corundum (Al₂O₃), nitrogen substituting for oxygen, total spin moment of 1 μB in the +2 charge state and 0 μB in the +1 charge state
functional: HISS + one-dimensional multiphonon theory with HSE06 coupling
remark: the spin is unsure; such values missed their lab check badly, and real capture can be far faster
direct multiphonon hole capture cross-section at 300 K, charge state +1: 3.2e-18 cm²

wurtzite GaN, tantalum in an interstitial position, spin-polarized, total moment 1 μB at charge state +2 and 0 μB at charge state +1, not the lowest-energy structure but a metastable one at charge state +2
functional: DD-r2SCAN + one-dimensional multiphonon theory with HSE06 coupling
remark: the same atoms are lower as another defect; such values missed their lab check badly, and real capture can be far faster
direct multiphonon electron capture cross-section at 300 K, charge state +2: 1e-15 cm²

4H-SiC in P6₃mc, vacancy–phosphorus complex (Vac_C–P_Si), C k site and Si k site, total magnetization 1 μB at defect charge +2 and 0 μB at +1, relaxed to a metastable local minimum at charge +1
functional: HSE06 + one-dimensional multiphonon theory
remark: other routes probably dominate; such values missed their lab check badly, and real capture can be far faster
direct multiphonon hole capture cross-section at 300 K, charge state +1: 1.2e-22 cm²
direct multiphonon hole capture cross-section at 150 K, charge state +1: 1.4e-23 cm²
direct multiphonon hole capture cross-section at 450 K, charge state +1: 3.8e-22 cm²
hole trapping coefficient at 300 K via direct multiphonon emission, trap charge state +1 prior to capture: 1.1e-15 cm³/s
thermal activation energy of σp near 300 K, hole capture by the defect in charge state +1: 0.08 eV

diamond cubic Si in Fd-3m, N on Si's site next to interstitial O, net spin 1 μB at charge 0 and 0 μB at charge -1
functional: DD-r2SCAN + one-dimensional multiphonon theory with HSE06 coupling
remark: such values missed their lab check badly, and real capture can be far faster
direct multiphonon electron capture cross-section at 300 K, charge state 0: 3.8e-14 cm²